Within r2SCAN+SOC, the (10-10) face of Hf2Zr7 (#189) (22.4 Å thick) (remark: doubtful: it includes the strain energy of another functional's geometry) is found to have a surface energy of 1.84 J m⁻². Within DFT (PBEsol), the (101) face of MnCo4 (#87) (8.7 Å thick) is found to have a density of states within about 0.2 eV of the Fermi energy of 1.539 states/eV per atom, a spin polarisation in the vicinity of the Fermi level of -11.50 % and a highest spin moment of any atom of 2.572 Bohr magnetons.